The C_O defect in sapphire (Al2O3) (charge 0, spin 1, about C2 symmetry, nucleus: O with 4 Al at 1.85 to 2.06 Å, 2.6 Å from the atom with the most spin, mean of 2 alike) was studied in r2SCAN on HSE06 geometries, where its electric quadrupole interaction constant eQV_zz/h of O-17 equals 2.29 MHz and its N↑ − N↓ in the atom's Voronoi cell equals 0.058 electrons.
The V_O defect in A-La2O3 (charge +1, spin 1/2, on the O site with 6 La at a mean 2.73 Å, about D3d symmetry, nucleus: O with 6 La at 2.69 to 2.76 Å, 5.11 Å from the atom with the most spin, mean of 2 alike) was studied in r2SCAN on HSE06 geometries, where its electric quadrupole interaction constant eQV_zz/h of O-17 equals 0.49 MHz and its N↑ − N↓ in the atom's Voronoi cell equals 0.000 electrons.
Cu on Zn's site next to a vacancy of Zn in wurtzite ZnO in P63mc (charge 0, spin 3/2, about C1 symmetry, nucleus: O with 1 Cu at 1.82 Å and 2 Zn at 1.95 Å, 1.82 Å from the atom with the most spin) was studied in r2SCAN on HSE06 geometries (remark: another electronic state than HSE06's; sensitive to the k-mesh), where its electric quadrupole interaction constant eQV_zz/h of O-17 equals -3.44 MHz and its N↑ − N↓ in the atom's Voronoi cell equals 0.376 electrons.
The Li_i defect in alpha-quartz SiO2 in #154 (charge 0, spin 1/2, about C1 symmetry, nucleus: O with 2 Si at 1.60 to 1.65 Å, 1.65 Å from the atom with the most spin) was studied in r2SCAN on HSE06 geometries (remark: this charge is never the stable one; its structure isn't quite that of the measured centre), where its electric quadrupole interaction constant eQV_zz/h of O-17 equals -5.62 MHz and its N↑ − N↓ in the atom's Voronoi cell equals 0.032 electrons.
Within r2SCAN on HSE06 geometries, the V_Si-V_N associate in sinoite (Si2N2O) (charge +1, spin 1, about C1 symmetry, nucleus: O with 2 Si at 1.61 to 1.65 Å, 6.53 Å from the atom with the most spin) is found to have an electric quadrupole interaction constant eQV_zz/h of O-17 of -5.48 MHz and a N↑ − N↓ in the atom's Voronoi cell of 0.020 electrons.
The H_i-V_Mg associate in MgO (charge 0, spin 1/2, about C4v symmetry, nucleus: O with 5 Mg at 2.14 to 2.23 Å, with the most spin) was studied in r2SCAN on HSE06 geometries (remark: HSE06, which gave the structure, may spread the hole too far), where its electric quadrupole interaction constant eQV_zz/h of O-17 equals -11.0 MHz and its N↑ − N↓ in the atom's Voronoi cell equals 0.600 electrons.
The H_i-C_O associate in monoclinic ZrO2 (charge 0, spin 1/2, on the O site with 3 Zr at a mean 2.09 Å, about C1 symmetry, nucleus: O with 4 Zr at 2.17 to 2.31 Å, 2.91 Å from the atom with the most spin) was studied in DD-PBE0 on HSE06 geometries (remark: this charge is never the stable one; the sign means little, as η is near 1), where its electric quadrupole interaction constant eQV_zz/h of O-17 equals -0.79 MHz.
Interstitial C in monoclinic HfO2 in P21/c (charge +1, spin 1/2, about C1 symmetry, nucleus: O with 1 C at 1.41 Å and 3 Hf at 2.16 to 2.32 Å, 1.41 Å from the atom with the most spin) was studied in r2SCAN on HSE06 geometries, where its electric quadrupole interaction constant eQV_zz/h of O-17 equals -6.73 MHz and its N↑ − N↓ in the atom's Voronoi cell equals 0.087 electrons.
The Mg_Ti defect in tetragonal SrTiO3 (charge -1, spin 1/2, about C1 symmetry, nucleus: O with 2 Ti at 1.90 to 2.06 Å and 4 Sr at 2.75 to 2.79 Å, 5.18 Å from the atom with the most spin) was studied in r2SCAN on HSE06 geometries (remark: this charge is never the stable one; some of the distortion may be the host's own; the sign means little, as η is near 1), where its electric quadrupole interaction constant eQV_zz/h of O-17 equals -1.28 MHz.
N on O's site next to a vacancy of In in InGaZnO4 in P2/m (Ga and Zn ordered in rows, charge 0, spin 1, on the In site with 6 O at a mean 2.19 Å and the O site with 1 Ga and 3 In at a mean 2.15 Å, about C1 symmetry, nucleus: O with 1 N at 1.23 Å, part of the defect, 1.23 Å from the atom with the most spin) was studied in r2SCAN on HSE06 geometries, where its electric quadrupole interaction constant eQV_zz/h of O-17 equals -5.79 MHz and its N↑ − N↓ in the atom's Voronoi cell equals 0.834 electrons.
The C_O defect in beta-Ga2O3 (charge +1, spin 1/2, on the O site with 3 Ga at a mean 1.87 Å, about Cs symmetry, nucleus: O with 1 C at 1.45 Å and 2 Ga at 1.99 to 2.00 Å, 1.45 Å from the atom with the most spin) was studied in r2SCAN on HSE06 geometries (remark: this charge is never the stable one), where its electric quadrupole interaction constant eQV_zz/h of O-17 equals -7.41 MHz and its N↑ − N↓ in the atom's Voronoi cell equals 0.062 electrons.
The V_O-Al_Hf associate in ordered Hf0.5Zr0.5O2 in #7 (polar orthorhombic phase, Hf and Zr in alternate (001) planes, charge 0, spin 1/2, on the O site with 2 Hf and 2 Zr at a mean 2.19 Å, about C1 symmetry, nucleus: O with 1 Al at 2.01 Å, 2 Zr at 2.19 to 2.46 Å and 1 Hf at 2.21 Å, 2.21 Å from the atom with the most spin) was studied in r2SCAN on HSE06 geometries, where its electric quadrupole interaction constant eQV_zz/h of O-17 equals -1.21 MHz and its N↑ − N↓ in the atom's Voronoi cell equals 0.035 electrons.
The V_O-N_O associate in tetragonal GeO2 (charge +2, spin 1/2, about C2v symmetry, nucleus: O with 3 Ge at 1.87 to 1.90 Å, 5.15 Å from the atom with the most spin, mean of 4 alike) was studied in r2SCAN on HSE06 geometries, where its electric quadrupole interaction constant eQV_zz/h of O-17 equals 7.85 MHz and its N↑ − N↓ in the atom's Voronoi cell equals 0.002 electrons.